Computed values

F-terminated bixbyite Y2O3(111) (fluorinated, 3.1 bridging F nm⁻²) with an additional 1.0 HF nm⁻² adsorbed (1.94 nm² surface cell) was studied in r2SCAN+rVV10 (remark: from a provisional projection), where its mean ICOHP of the intact back bonds to Y before the modification (surface O bonded to 1 H of the added atoms) equals -4.39 eV and its mean ICOHP of the intact back bonds to Y after the modification (surface O bonded to 1 H of the added atoms) equals -2.55 eV.